{"compound": "CaMn2As2", "space_group": "P-3m1", "system": "(11-21) surface, ending in Mn over As", "method": "r²SCAN", "outward relaxation of surface Mn atoms relative to the slab center [angstrom]": -1.09}
{"compound": "Y3As2Te", "space_group": "No. 164", "system": "(0001) surface plane, terminated by half a layer of Te, with Y beneath", "method": "r2SCAN+rVV10", "outward relaxation of surface Te atoms relative to the slab center [angstrom]": -0.04}
{"compound": "AgIn3Sb2Te2", "space_group": "P-4m2", "system": "(001) surface, ending in half a plane of Ag over Te", "method": "r2SCAN+rVV10", "outward relaxation of surface Ag atoms relative to the slab center [angstrom]": -1.41}
{"compound": "Sc3Ge7", "space_group": "No. 65", "system": "(110) surface plane, terminated by half a layer of Ge, with Ge and Sc beneath", "method": "r²SCAN", "outward relaxation of surface Ge atoms relative to the slab center [angstrom]": 0.16}